Simulation summary

compound	symmetry	theory	result
ScZrGa6	P4/mmm	r²SCAN	plasma frequency 5.75 eV; rms Fermi velocity 8.52 ×10⁵ m/s; resistivity times mean free path 13.6 ×10⁻¹⁶ Ω m²; lowest plasma frequency 5.59 eV; highest plasma frequency 6.06 eV; resistivity times mean free path along best axis 12.2 ×10⁻¹⁶ Ω m²
Ni2Rh4IrPt2	C2/m	r²SCAN with spin–orbit coupling	magnetic anisotropy constant 1.61 MJ/m³; magnetic anisotropy energy 0.21 meV per magnetic atom; magnetic anisotropy field 9.2 T; magnetic hardness parameter 3.23; bound on the energy product 39 kJ/m³; spin magnetisation 0.44 T
monoclinic Rb2U2VSe6	C2/m, No. 12	r²SCAN+rVV10	electrons per atom (filled shells, Rb 4p) 6.0; band centre from the Fermi level (filled shells, Rb 4p) -11.89 eV; electrons per atom (filled shells, U 6d) 2.4; electrons per atom (filled shells, U 5f) 2.9; band centre from the Fermi level (filled shells, U 5f) -1.02 eV; electrons per atom (filled shells, V 3d) 3.7
monoclinic Ag(VO)2(PO4)2	P21/c, No. 14	r²SCAN+U	net moment 0.00 μB per atom